{"formula": "tetragonal Cs2NbCl5F", "sg": "I4mm", "xc": "r2SCAN+rVV10", "m_e* (DOS) [m_e]": 5.0, "effective density of states in the conduction band at 300 K [cm^-3]": 2.8e+20, "separation between the lowest conduction band and the next one of the same spin [eV]": 0.01, "effective mass of holes [m_e]": 35, "hole density-of-states effective mass [m_e]": 11, "valence band effective density of states N_v at 300 K [cm^-3]": 9.3e+20}
{"formula": "trigonal FrP3O8", "sg": "P-3", "xc": "DFT-r2SCAN", "m_e* (DOS) [m_e]": 0.48, "effective density of states in the conduction band at 300 K [cm^-3]": 8.5e+18, "energy separation to the next conduction band [eV]": 1.63, "effective mass of holes [m_e]": 4.1, "hole density-of-states effective mass [m_e]": 6.5, "valence band effective density of states N_v at 300 K [cm^-3]": 4.1e+20}
{"formula": "hexagonal Rb2HfGe3O9", "sg": "P63/m", "xc": "DFT-r2SCAN", "m_e* (DOS) [m_e]": 0.45, "effective density of states in the conduction band at 300 K [cm^-3]": 7.5e+18, "energy separation to the next conduction band [eV]": 1.31, "effective mass of holes [m_e]": 6.0, "hole density-of-states effective mass [m_e]": 11, "valence band effective density of states N_v at 300 K [cm^-3]": 9.4e+20}
{"formula": "tetragonal NH4AuWSe4", "sg": "I-4", "xc": "r2SCAN+rVV10", "m_e* (DOS) [m_e]": 2.7, "effective density of states in the conduction band at 300 K [cm^-3]": 1.1e+20, "energy separation to the next conduction band [eV]": 0.27, "effective mass of holes [m_e]": 1.5, "hole density-of-states effective mass [m_e]": 6.5, "valence band effective density of states N_v at 300 K [cm^-3]": 4.1e+20}
{"formula": "Zn3WN4", "sg": "I-42m", "xc": "DFT-r2SCAN", "m_e* (DOS) [m_e]": 1.4, "effective density of states in the conduction band at 300 K [cm^-3]": 4.2e+19, "energy separation to the next conduction band [eV]": 0.01, "effective mass of holes [m_e]": 1.4, "hole density-of-states effective mass [m_e]": 4.9, "valence band effective density of states N_v at 300 K [cm^-3]": 2.7e+20}
{"formula": "Mn(PO4)F", "sg": "P21/c", "xc": "r2SCAN+U", "m_e* (DOS) [m_e]": 2.3, "effective density of states in the conduction band at 300 K [cm^-3]": 8.8e+19, "separation between the lowest conduction band and the next one of the same spin [eV]": 0.00, "exchange splitting between the conduction band minima of the two spin channels [eV]": 1.47, "effective mass of holes [m_e]": 8.7, "hole density-of-states effective mass [m_e]": 7.6}
{"formula": "tetragonal Eu2H2IBr", "sg": "P4mm", "xc": "r2SCAN+rVV10", "m_e* (DOS) [m_e]": 0.45, "effective density of states in the conduction band at 300 K [cm^-3]": 7.5e+18, "separation between the lowest conduction band and the next one of the same spin [eV]": 0.64, "exchange splitting between the conduction band minima of the two spin channels [eV]": 0.44, "effective mass of holes [m_e]": 41, "hole density-of-states effective mass [m_e]": 34}
{"formula": "BaLa2CoO5", "sg": "Immm", "xc": "r2SCAN+U", "m_e* (DOS) [m_e]": 0.94, "effective density of states in the conduction band at 300 K [cm^-3]": 2.3e+19, "separation between the lowest conduction band and the next one of the same spin [eV]": 0.74, "effective mass of holes [m_e]": 5.2, "hole density-of-states effective mass [m_e]": 8.1, "valence band effective density of states N_v at 300 K [cm^-3]": 5.8e+20}
{"formula": "triclinic V2O3F3", "sg": "P1", "xc": "r2SCAN+U", "m_e* (DOS) [m_e]": 6.7, "effective density of states in the conduction band at 300 K [cm^-3]": 4.3e+20, "separation between the lowest conduction band and the next one of the same spin [eV]": 0.19, "hole density-of-states effective mass [m_e]": 20, "valence band effective density of states N_v at 300 K [cm^-3]": 2.2e+21, "splitting between the top valence band and the next same-spin band [eV]": 0.01}
{"formula": "monoclinic Ba(O2)2", "sg": "C2", "xc": "DFT-r2SCAN", "m_e* (DOS) [m_e]": 19, "effective density of states in the conduction band at 300 K [cm^-3]": 2.1e+21, "separation between the lowest conduction band and the next one of the same spin [eV]": 0.17, "effective mass of holes [m_e]": 5.9, "hole density-of-states effective mass [m_e]": 7.2, "valence band effective density of states N_v at 300 K [cm^-3]": 4.8e+20}
{"formula": "C12H24N10O8Zn", "sg": "P-1", "xc": "r2SCAN+rVV10", "m_e* (DOS) [m_e]": 9.8, "effective density of states in the conduction band at 300 K [cm^-3]": 7.6e+20, "energy separation to the next conduction band [eV]": 0.12, "effective mass of holes [m_e]": 1.7, "hole density-of-states effective mass [m_e]": 3.4, "valence band effective density of states N_v at 300 K [cm^-3]": 1.6e+20}
{"formula": "monoclinic C8H8Br4", "sg": "P21/c", "xc": "r2SCAN+rVV10", "m_e* (DOS) [m_e]": 8.2, "effective density of states in the conduction band at 300 K [cm^-3]": 5.9e+20, "energy separation to the next conduction band [eV]": 0.00, "effective mass of holes [m_e]": 1.7, "hole density-of-states effective mass [m_e]": 1.8, "valence band effective density of states N_v at 300 K [cm^-3]": 6.3e+19}
{"formula": "monoclinic Cs2CoBr4", "sg": "P21/m", "xc": "r2SCAN+U+rVV10", "m_e* (DOS) [m_e]": 14, "effective density of states in the conduction band at 300 K [cm^-3]": 1.3e+21, "separation between the lowest conduction band and the next one of the same spin [eV]": 0.00, "effective mass of holes [m_e]": 5.9, "hole density-of-states effective mass [m_e]": 7.0, "valence band effective density of states N_v at 300 K [cm^-3]": 4.6e+20}
{"formula": "trigonal ordered K0.5Na0.5ZnP", "sg": "P-3m1", "xc": "DFT-r2SCAN", "m_e* (DOS) [m_e]": 0.46, "effective density of states in the conduction band at 300 K [cm^-3]": 7.7e+18, "energy separation to the next conduction band [eV]": 0.64, "effective mass of holes [m_e]": 0.45, "hole density-of-states effective mass [m_e]": 1.2, "valence band effective density of states N_v at 300 K [cm^-3]": 3.4e+19}
{"formula": "monoclinic Gd2Si2O7", "sg": "P21/c", "xc": "DFT-r2SCAN", "m_e* (DOS) [m_e]": 42, "effective density of states in the conduction band at 300 K [cm^-3]": 6.9e+21, "separation between the lowest conduction band and the next one of the same spin [eV]": 0.00, "exchange splitting between the conduction band minima of the two spin channels [eV]": 0.11, "effective mass of holes [m_e]": 5.6, "hole density-of-states effective mass [m_e]": 4.1}
{"formula": "dellaite (Ca6Si3O11(OH)2)", "xc": "DFT-r2SCAN", "m_e* (DOS) [m_e]": 0.54, "effective density of states in the conduction band at 300 K [cm^-3]": 9.9e+18, "energy separation to the next conduction band [eV]": 0.85, "effective mass of holes [m_e]": 26, "hole density-of-states effective mass [m_e]": 14, "valence band effective density of states N_v at 300 K [cm^-3]": 1.4e+21}